Simulation summary

r2SCAN on HSE06 geometries predicts that the zinc–fluorine complex (Zn_Ga–Fᵢ) in wurtzite GaN (charge -1, spin 1/2, about Cs symmetry, nucleus: Ga with 4 N at 1.94 to 1.96 Å, 1.94 Å from the atom with the most spin, mean of 2 alike) (remark: the isotropic part lacks core polarization; in a test radical the isotropic part was over 25% off the all-electron value) has an isotropic hf interaction constant a of ⁶⁹Ga of -77.7 MHz and a ⁶⁹Ga anisotropic hyperfine parameter b (A∥ = a + 2b) of -2.33 MHz.